First-principles data

ScGaAl₆N₈ [F4̄3m, #216] by HSE06 hybrid DFT (remark: doubtful: it includes the strain energy of another functional's geometry) -> formation energy referenced to the P4̄3m phases of GaAl₃N₄ and ScAl₃N₄ 7.133 meV/atom